First-principles data

Task: estimate the RPBE//r2SCAN+rVV10 result for the etch step (*Si)2(*SiCl)Si• + CH2F2(g) → (*Si)2(*SiCl)SiF + CH2F(g) (the dangling bond taking F from CH2F2) on Cl/Si(100)-(2×1) with Cl-Si-Si-Cl dimers (1.18 nm² slab model) (remark: not checked against measurements).
Answer: ΔE<sub>ads</sub> prior to reaction (< 0 when bound) 0.09 eV, E<sub>rxn</sub> (non-interacting products minus non-interacting reactants) -0.42 eV, reaction energy before product desorption (relative to isolated reactants) -0.35 eV and energy required to desorb the volatile reaction product -0.07 eV

Task: estimate the ωB97M-V//r2SCAN+rVV10 result for the reaction O-WF5* + GeH4 → O-WHF4* + GeH3F (ligand swap with a co-reactant; following O-H* + WF6 → O-WF5* + HF; the grafted W is bonded to one O of the surface) on hydroxylated α-cristobalite SiO<sub>2</sub>(101) with 4.9 single silanols per nm² (lateral cell area of 1.63 nm²) (remark: not checked against measurements).
Answer: adsorption energy of the reactant before it reacts (negative values mean binding) -0.29 eV, reaction energy with both reactants and products at infinite separation 1.15 eV, energy change from the separated reactants to the separated products, at the energetically preferred site found 0.99 eV, energy of the adsorbed products relative to the separated reactants, before desorption 0.35 eV and energy cost of desorbing the gaseous product from the surface 0.80 eV